| crystal | system | theory | remark | result |
|---|---|---|---|---|
| Ru(cyclo[CH2CHCHCHCHCH])(cymene) adsorbed on Ru(0001) | cymene: p-cymene | optB88-vdW//rev-vdW-DF2 | the same calculation in rev-vdW-DF2 missed its lab check | formation energy (reference species: Ru(s), CH4(g), H2(g)) 12.34 eV |
| amorphous 1:1:2 indium-gallium-zinc oxide | O atom (neighbours Ga at 1.83 Å (which has 3 O), Zn at 2.01 Å (4 O), In at 2.23 Å (6 O), Zn at 2.50 Å (5 O); 2.92 Å from the defect) at an O vacancy (charge +1; the missing O was bonded to 1 Ga and 2 Zn; nearest metals Ga at 1.9 Å, Zn at 2.1 Å, Zn at 2.5 Å, Zn at 3.2 Å and Ga at 3.3 Å) | LAK on r2SCAN geometries | a learned potential made the glass; this form is never the stable one in HSE06 | Ns↑ − Ns↓ in the atom's PAW sphere 0.005 electrons; p component of the local spin magnetization in the PAW sphere 0.053 electrons |
| a-InZnO (In:Zn = 5:1) | O atom (bonded to 3 In; 3.74 Å from the defect) at interstitial H (charge +1; as a hydroxyl; nearest metals In at 2.6 Å, In at 2.7 Å, In at 2.9 Å, In at 3.0 Å and In at 3.2 Å) | r2SCAN | not checked against measurements; a learned potential made the glass; without the cell's charged background, about 0.2 eV higher per unit of positive charge; with the core hole its sign may differ | initial-state O 1s binding energy relative to the average for oxygen in the defect-free film -0.47 eV; initial-state ΔBE(O 1s) vs. the same atom without the defect -0.04 eV |
| V_O plus 2 N replacing 2 neighboring O, near the a-HfO2/a-In3GaZn2O8 heterointerface | 0.1 Å into the amorphous HfO2 from interface 1 | HSE06 | one site in one model; the defect moves or rebonds away from this site; this method missed its lab check | Fermi contact coupling of 14N at the atom carrying the most spin, charge state +1 20.8 MHz |
| Al(N(CH3)2)Cl bound to the Al termination of Al3Ta(110) | - | RPBE//rev-vdW-DF2 | the same calculation in rev-vdW-DF2 missed its lab check | ΔEf (vs. Al(s), CH4(g), NH3(g), HCl(g), H2(g)) 0.20 eV |
| gas-phase dissociative electron attachment e⁻ + BEt → B + C2H5⁻ | - | CCSD(T)//ωB97X-D3(BJ) | not checked against measurements | thermochemical threshold at 0 K 3.92 eV |
| GaN, layered hexagonal, buckling suppressed by constraint, Lu dopant on 16.7% of cation sites | clamped to the wurtzite phase's (0001) plane at -3% biaxial strain, one quasi-random Ga40Lu8N48 cell | PBEsol | not checked against measurements | lattice parameter a 3.171 Å; c-axis lattice parameter 5.836 Å |
| amorphous InGaZnO4 of low density (4.75 g/cm³) | O atom (bonded to 1 In, 1 Ga and 1 Zn; 2.50 Å from the defect) at an O vacancy (charge 0; the missing O was bonded to 1 In and 2 Ga; nearest metals In at 1.6 Å, Ga at 1.6 Å, Ga at 2.5 Å, Ga at 3.3 Å and Ga at 3.6 Å) | r2SCAN | such values missed their lab check; a learned potential made the glass; includes a lasting rearrangement of the glass | C_Q (e²qQ/h) of ¹⁷O 5.60 MHz; EFG asymmetry parameter η 0.22 |